Calculated properties

| compound | space group | case | theory | remark | result |
|---|---|---|---|---|---|
| Mg1 Nb2 Si1 | Pmc2_1 | - | r²SCAN | - | formation enthalpy -0.4 eV/atom |
| ThAg2P2 | P-3m1 | - | r²SCAN | - | atomic volume 21 A^3/atom |
| Br1 Cl1 Gd1 | R3m | - | r2SCAN+rVV10 fit to orders | - | width of the magnon spectrum from mapping the energies of magnetic orders onto a spin model 75 meV; Weiss temperature θ from a fit to spin-configuration energies 734 K; TC^MFA (total-energy mapping) 734 K; magnon stiffness by total-energy mapping analysis 30 meV Å² |
| Fe1 Nb2 | P4_2/mnm | - | GGA-PBEsol | - | highest magnetic moment on any atom 1.45 μ_B; net magnetization 0.00 T; absolute value of the spin polarization at EF 0.00 %; energy of the lowest non-ferromagnetic order relative to the ferromagnetic state -11 meV per magnetic atom |
| Mo1 N5 Ta2 | C2/m | - | r²SCAN | - | atomic volume 13 A^3/atom |
| Bi1 La2 S5 | P2_1/m | - | r2SCAN+rVV10 | - | theoretical density 5.43 g cm⁻³; E_hull (compound itself excluded from the hull) 18 meV/atom; cohesive energy (E_coh) 5.04 eV/atom |
| Hg1 O3 Zn2 | C2/c | - | r²SCAN | - | formation enthalpy -1.2 eV/atom |
| O7 Ru2 Y2 | Fd-3m | - | r²SCAN | not an altermagnet, but too close in energy to one to be ranked | degree of spin polarisation of a current flowing in the best direction 0.00 %; maximal altermagnetic spin-splitting energy 0.00 eV; average altermagnetic spin splitting 0.000 eV |
| Ge2 O6 Ti1 | C2/c | - | r²SCAN | - | formation enthalpy -2.3 eV/atom |
| Ge5 O16 Si3 | Cmmm | - | r²SCAN | - | modulus of elasticity in shear 173 GPa; E 429 GPa |
| Cr1 Ga2 Ti1 V4 | P4_2/mcm | - | r²SCAN | - | calculated band gap 0.0 eV |
| C1 Hf2 O2 | P2_1/m | - | r2SCAN+rVV10 | - | formation enthalpy -2.7 eV/atom |
| Be1 Mg1 Se2 | Pmn2_1 | - | r2SCAN+rVV10 | - | atomic volume 19 A^3/atom |
| Al2 Bi1 Rh2 | I4/mmm | - | r2SCAN+rVV10 | - | atomic volume 17 A^3/atom |
| B1 Sc3 Se6 | C2/m | - | r2SCAN+rVV10 | - | atomic volume 23 A^3/atom |
| Mg2 N6 Nb1 Y3 | C2/m | - | r²SCAN | - | modulus of elasticity in shear 121 GPa; E 295 GPa |
| Ba2 C3 Ca1 Y2 | C2/m | - | r²SCAN | - | highest magnetic moment on any atom 0.21 μ_B; net magnetization 0.00 T; absolute value of the spin polarization at EF 0.00 %; energy of the lowest non-ferromagnetic order relative to the ferromagnetic state -4 meV per magnetic atom |
| Co1 Ga2 Te6 V1 | C2 | - | r2SCAN+rVV10 | the magnetic order is undecided | highest magnetic moment on any atom 2.24 μ_B; net magnetization 0.00 T; absolute value of the spin polarization at EF 0.00 %; energy of the lowest non-ferromagnetic order relative to the ferromagnetic state -4 meV per magnetic atom |
| Mg6 N7 Ti8 | R-3m | - | r²SCAN | - | compression modulus 110 GPa |
| Cr1 Ge1 Ti1(20-21) slab | P-62m | - | r²SCAN | - | E_surf 1.9 J/m^2 |
| K2 Sn1 Te3 | Cmce | - | r²SCAN | - | formation enthalpy -0.8 eV/atom |
| Cs1 I2 Rb2 | P4/nmm | - | rev-vdW-DF2 | - | net magnetic moment μ 0.0 μ_B/atom |
| Ba1 Cs2 Sn1 Te4 | I-42m | - | r2SCAN+rVV10 | - | formation enthalpy -1.2 eV/atom |
| Na1 O4 V1 Y1 | P-42_1m | - | r2SCAN+U | - | compression modulus 119 GPa |
| Si3O6Br | C2/m | - | r²SCAN | - | theoretical density 2.19 g cm⁻³; E_hull (compound itself excluded from the hull) 28 meV/atom; cohesive energy (E_coh) 5.93 eV/atom |
| Cr1 Pa2 Si2 | C2/c | - | r²SCAN | - | highest magnetic moment on any atom 2.82 μ_B; net magnetization 0.00 T; absolute value of the spin polarization at EF 0.00 %; energy of the lowest non-ferromagnetic order relative to the ferromagnetic state -40 meV per magnetic atom |
| Cr3 P2 Si1 | Pnma | compare: mixture | PBEsol against the same mixture | - | PBEsol energy relative to the mixture of competing phases 54 meV/atom |
| Co1 Pd1 Se2 | P4_2/mmc | - | GGA-PBEsol | - | atomic volume 20 A^3/atom |
| Cu1 O2 Pb1 | Imma | - | a study of an altermagnet's splitting in HSE06 (with r2SCAN+U's k-mesh correction) | from a coarse k-mesh | HSE06 mean altermagnetic band splitting 0.034 eV |
| Mn1 O1 S3 Sr2 | P1 | - | r²SCAN | - | formation enthalpy -2.0 eV/atom |
| H2 Nb8 Sb1 Sn5 V10 | Pmmm | - | GGA-PBEsol | - | formation enthalpy -0.1 eV/atom |
| CuZn9O10 | P1 | - | r2SCAN+U+rVV10 | - | E_hull (compound itself excluded from the hull) 36 meV/atom |